DFT results

- SiH2(NHtBu)2 adsorbed on bare β-Ga2O3(010), associative (non-dissociative) adsorption at 0.49 nm⁻²: r2SCAN+rVV10 (remark: not checked against measurements; the surface is metastable, as it has a lower form; at best metastable, as a reacted form is lower in r2SCAN+rVV10; a bond of the surface opens) adsorption energy (negative if bound) -3.50 eV
- IrCl3 adsorbed on Ir(111) precovered with 21.3 B per nm², 1.03 nm² cell: r2SCAN+rVV10//rev-vdW-DF2 (remark: the same calculation in rev-vdW-DF2 missed its lab check on clean surfaces; the surface itself rearranges; it may split as it lands; the search may have missed a lower arrangement of the layer) adsorption energy (negative if bound) -5.94 eV